Formula, Space group, System, lab value, Functional, Remark, Result
tetragonal Hf3 Ir12 Sc1, P4/mmm, "neutral hafnium vacancy (V_Hf) (site 2 of 2), cell size N_atoms = 32", -, v2-sregTM, -, density of states within about 0.4 eV of the Fermi level 0.832 states/eV per atom
Sn5S6, C2/m, "(010) surface, 11.2 Å film", -, r2SCAN, -, ionization energy 5.1 eV
BaNiGe2, R-3m, "(11-20) surface, 4.1 Å film", -, r2SCAN, -, surface energy 0.8 J/m²
orthorhombic B1 S3 Y4, Cmmm, -, -, r2SCAN, -, volume 21 Å³ per atom
trigonal C3 Si2 Ti1, P3m1, "(112̄0) surface, 4.7-Å-thick slab", -, r2SCAN, -, work function 4.6 eV
TaRhCoZn, I-4m2, "(100) surface, 6.0 Å film", -, r2SCAN, -, surface energy 2.6 J/m²
VNiGa2, P4/mmm, -, -, MACE-MPA-0 (machine-learned potential), -, elastic constant C44 76.72 GPa; Poisson's ratio (Hill average) 0.323; longitudinal speed of sound in a polycrystal 5.053 km/s; transverse speed of sound in a polycrystal 2.583 km/s; elastic Debye temperature 363.8 K
CaF2, Fm-3m, "O substituting for F, 3.12% O", undoped CaF2 (Fm-3m): band gap 12.6 eV, sX-LDA, "doubtful: the run may have ended in a false, metastable or unconverged electronic or spin state", calculated widest gap near the Fermi level 4.743 eV; calculated gap between filled and empty levels 1.492 eV
tetragonal Ag3 Ti2, P4/nmm, "(100) surface, 10.0-Å-thick slab", -, PBEsol, -, work function 3.9 eV
tetragonal Ni4 Ta3, I4/mmm, "(100) surface, 4.7-Å-thick slab", -, PBEsol, -, density of states within about 0.2 eV of the Fermi level 1.263 states/eV per atom
tetragonal Be1 Cu2 I4, I4̄2m, -, -, r2SCAN, -, volume 30 Å³ per atom
rhombohedral Cu1 Ir1 S2, R3̄m, "(112̄0) surface, 3.6-Å-thick slab", -, optB86b-vdW, -, work function 4.9 eV
Fe5Co4, I4/mmm, "(110) surface, 5.9 Å film", -, PBEsol, -, magnetic moment 2.3 μB per atom
tetragonal In5 Mg4 Zn1, P4/mmm, -, -, r2SCAN, doubtful, density of states within about 0.2 eV of the Fermi level 0.334 states/eV per atom
tetragonal S3 Sc8 Te1, I4mm, -, -, v2-sregTM, -, density of states within about 0.4 eV of the Fermi level 0.800 states/eV per atom
tetragonal Cu1 Ir3 Zn4, I4/mmm, -, -, LDA, -, density of states within about 0.4 eV of the Fermi level 0.427 states/eV per atom
monoclinic Al4 As1 Ga4 Sb7, Cm, -, -, PBEsol, -, bulk modulus 54 GPa
H3Sn2PCO3Cl2, P-1, "Si substituting for P, 1 in 4", -, r²SCAN+rVV10, doubtful: it includes the strain energy of another functional's geometry, substitution energy 1.1 eV
full-Heusler FeCo₂Ge, -, "substitutional silver on the iron site (Ag_Fe), sublattice concentration 1/8", -, PBEsol, -, substitution energy 0.9 eV
tetragonal Ca4 Mg1, P4̄2₁c, "(001) surface, 15.4-Å-thick slab", -, MVS, doubtful, density of states within about 0.2 eV of the Fermi level 0.863 states/eV per atom
Na5HCl4, R-3m, -, -, PBEsol, -, formation energy -1.5 eV per atom
hexagonal Cr1 Ge1 Zr1, P6̄2m, "(101̄0) surface, 11.7-Å-thick slab", -, HSE06, doubtful: it includes the strain energy of another functional's geometry, surface energy 2.2 J/m²
hexagonal C4 Mo1 W3, P6̄m2, "(112̄0) surface, 5.8-Å-thick slab", -, PBEsol, -, work function 4.6 eV
Hf4ZrS10, P-3m1, "neutral Zr interstitial, 60-atom cell", -, r²SCAN+D3(BJ), -, calculated widest gap near the Fermi level 0.295 eV; calculated gap between filled and empty levels 0.000 eV
hexagonal Fe6 Ge6 Sc1, P6/mmm, "(101̄1) surface, 11.3-Å-thick slab", -, PBEsol, not the ground state, density of states within about 0.2 eV of the Fermi level 0.847 states/eV per atom; spin polarisation near the Fermi level -29.59 %; largest spin moment on one atom 1.968 μB
triclinic Cl8 K3 Rb1, P1, -, -, PBEsol, -, energy of mixing from KCl2 and RbCl2 in the C2/m structure 2.474 meV/atom
Cu6InSi, Pmm2, "neutral Cu vacancy (site 3 of 4), 32-atom cell, from the pure elements", -, PBEsol, -, formation energy 0.7 eV
CuSbTe, P213, -, -, mBEEF, -, density of states within about 0.4 eV of the Fermi level 0.492 states/eV per atom
Ca1 O3 V1, -, "film, in (100) orientation,, around 8 Å in thickness", -, HSE06, doubtful, ionization energy 5.3 eV
tetragonal B1 Mo4 Si1, P4/mcc, -, -, PET-OMat-S (machine-learned potential), -, formation energy -0.3 eV per atom
Y2Se3, R-3c, -, -, r²SCAN+rVV10, doubtful: it includes the strain energy of another functional's geometry, formation energy -2.2 eV per atom
Au4 Rh1, -, "film, in (101) orientation,, approx. thickness: 10 Å, orientation: {531} (parent cubic basis), substitution: Cu for outermost Au", -, PBEsol, -, mean distance to the nearest neighbour 2.640 Å; height between the outermost atoms 8.751 Å; distance from a replaced site to the nearest atom of the rest of the film 2.518 Å